Calculations on fluorite-type CoSi₂ (-0.5% (111) biaxial strain) with DFT-r2SCAN yield a length of lattice vector a of 5.302 Å, a D_calc of 5.128 g/cc, an avg. NN distance rNN of 2.294 Å, a shortest Co–X distance (X in the first shell) of 2.294 Å, a distance from cobalt to the furthest atom in its first coordination sphere of 2.301 Å and a (111) out-of-plane strain of 0.396 %. Measurements on unstrained CoSi2 (CaF2 type, Fm-3m) find a density of 4.92 g/cm³. Measurements on unstrained CoSi2 (fluorite type, Fm-3m) find a = 5.376 Å.
Calculations on Cr₅FeSe₃Te₃ (P3m1) with DFT-PBEsol yield a length of lattice vector a of 3.838 Å, a c lattice constant of 17.34 Å, a D_calc of 7.026 g/cc, an avg. NN distance rNN of 2.606 Å, a shortest Se–X distance (X in the first shell) of 2.495 Å and a distance from selenium to the furthest atom in its first coordination sphere of 2.632 Å.